We ran PBEsol+DMFT on CuCoAl2 (space group P4/mmm) and found that its largest long-lived d-shell local moment in the paramagnetic state is 0.258 Bohr magnetons, its maximum equal-time d-shell moment is 1.327 Bohr magnetons and its quasiparticle mass enhancement is 1.408.